Simulation summary

Task: estimate the rev-vdW-DF2 result for a thin film exposing the (100) face of SrScSn (~7 Å thick, indexed on the ordered crystal's axes).
Answer: electronic density of states near the Fermi level (within about 0.2 eV) 1.514 states/eV per atom

Task: estimate the DFT-r2SCAN result for MgYPt4Al2 (space group No. 166).
Answer: ΔHf -1.09 eV per atom

Q: What does vdW-DF-cx give for substitutional rhenium (ReIr) in iridium (space group No. 139) (sublattice concentration 1/36)?
A: The electronic density of states near the Fermi level (within about 0.4 eV) is 0.939 states/eV per atom.

Q: What does DFT-PBEsol give for a neutral vacant lanthanum site (VLa) (14-fold site) in La9In3C2 (space group No. 164) (28-atom host supercell)?
A: The electronic density of states near the Fermi level (within about 0.4 eV) is 0.873 states/eV per atom.

Task: estimate the SevenNet-l3i5 (machine-learned potential) result for Ti2V2GaS8 (space group No. 44).
Answer: ΔHf -1.08 eV per atom

Task: estimate the BEEF-vdW result for the (110) facet of LaY5Al4 (space group No. 123) (thickness t = 10.0 Å) (remark: doubtful: it includes the strain energy of another functional's geometry).
Answer: surface energy per unit area 1.12 J/m^2

Task: estimate the DFT-PBEsol result for CrCoP (space group No. 62).
Answer: electronic density of states near the Fermi level (within about 0.4 eV) 1.025 states/eV per atom, spin polarisation of the electronic states near the Fermi level 21.51 % and highest spin magnetic moment among all atomic sites 1.149 Bohr magnetons

Task: estimate the r2SCAN+rVV10 result for phosphorus replacing carbon (PC) (site 1 of 3) in Y4C5 (space group No. 55) (sublattice concentration 1/20).
Answer: substitution energy -1.85 eV